First-principles data

Calculations on the (0001) surface of Mg2InN (P63/mmc) (ending in In over Mg and, on the other side, ending in Mg over N) with DFT (r2SCAN) yield a mean surface energy of 0.70 J/m² and a mean tensile surface stress averaged over directions of 0.4 N/m.

Calculations on a neutral C monovacancy in orthorhombic Sc₃IrC₄ (Immm) (C-rich) with DFT (r2SCAN) yield a defect formation energy of 1.60 eV.

With DFT (r2SCAN), we obtain for a (110)-oriented surface of orthorhombic CePdGa₃ (Cmcm) (Ga termination above 2 Ga) a moment within spheres of topmost atoms (Ce) of 1.02 μB.

Calculations on the (110) surface of Hg3CdTe4 (Pmn21) (ending in CdTe over HgTe) with r2SCAN+rVV10 yield a surface energy of 0.26 J/m2.